First-principles data

* hexagonal GaTi6Si in P-6m2, No. 187: r2SCAN elastic constant (C11) 171 GPa, elastic constant (C12) 145 GPa, elastic constant (C13) 76.9 GPa, elastic constant (C33) 262 GPa, elastic constant (C44) 71.6 GPa
* orthorhombic Zn5Rh6Mg in Immm, No. 71: r2SCAN resistivity times mean free path along worst axis 8.71 ×10⁻¹⁶ Ω m²
* trigonal CoBiTlF6 in P3, No. 143: r2SCAN+U electron density of states mass 6.8 m_e, effective density of conduction states at 300 K 4.5e+20 per cm³, distance to the next conduction band of its spin 0.11 eV, distance to the conduction bottom of the other spin 0.27 eV, hole mass 7.2 m_e, hole density of states mass 7.4 m_e
* rhombohedral In3Sr2Ba2 in R-3m, No. 166: r2SCAN nearest neighbours (Sr–In) 3.47 Å, nearest neighbours (Ba–In) 3.61 Å
* orthorhombic PtTbGe in Pnma, No. 62: r2SCAN (remark: metallic, and in good metals electrons carry most of the heat) bulk over shear modulus 2.20, longitudinal sound speed 4.17 km/s, transverse sound speed 2.22 km/s, mean sound speed 2.48 km/s, Debye temperature 275 K, minimum lattice thermal conductivity 0.66 W/(m K)
* MgAl2B28 in Cm: r2SCAN shifted to the HSE06 gap refractive index at long wavelengths 3.05, electronic permittivity 9.29, refractive index at 589 nm 3.40, birefringence at long wavelengths 0.077, birefringence at 589 nm 0.187, onset of direct absorption at 1 per μm 1.80 eV
* orthorhombic Ga5Ca6 in Immm, No. 71: r2SCAN nearest neighbours (Ca–Ga) 3.13 Å
* tetragonal ordered Y3Mg0.5Zn0.5 in I4/mmm, No. 139: r2SCAN interband ε2 (3 eV) 11, interband ε2 (5 eV) 3.9
* rhombohedral In3ScS6 in R3, No. 146: r2SCAN electron mass (in the ab plane) 0.39 m_e, electron mass (along c) 0.78 m_e
* ZnMnTeSe in R3m: r2SCAN+rVV10 distance to the next valence band of its spin 0.01 eV
* orthorhombic In2PtLa in Cmcm, No. 63: r2SCAN plasma frequency 4.54 eV, rms Fermi velocity 5.99 ×10⁵ m/s, resistivity times mean free path 14.9 ×10⁻¹⁶ Ω m², lowest plasma frequency 2.76 eV, highest plasma frequency 5.73 eV, resistivity times mean free path along best axis 9.56 ×10⁻¹⁶ Ω m²
* MgNiF4 in I41md: r2SCAN+U mean Bader charge (Mg) 1.80 e, mean Bader charge (Ni) 1.51 e, mean Bader charge (F) -0.83 e